elementary step Ta(NH)I(ad) → TaI(ad) + NH(ad) on ε-TaN(10-11) terminated by N atoms
functional: RPBE//rev-vdW-DF2
remark: this method puts whole depositions too far uphill
ΔE of reaction with adsorbates at infinite separation: 0.39 eV

the reaction CHNC* → CH* + CN* on Ni-terminated δ-Ni2Si(100) (axes b < a < c)
functional: optB88-vdW//rev-vdW-DF2
remark: not checked against measurements
ΔE of reaction with adsorbates at infinite separation: -0.57 eV

Mo(CH2CHCH2)4* + O* -> Mo(CH2CHCH2)3* + CH2CH(CH2)O* on Mo (110)
functional: optB88-vdW//rev-vdW-DF2
remark: this method puts whole depositions too far uphill
ΔE of reaction with adsorbates at infinite separation: -2.18 eV

bond scission of adsorbed SiClN(CH3)2 that gives N(CH3)2* and SiCl* on Si-terminated C54-type TiSi2(111)
functional: RPBE//rev-vdW-DF2
remark: not checked against measurements
ΔE of reaction with adsorbates at infinite separation: 0.31 eV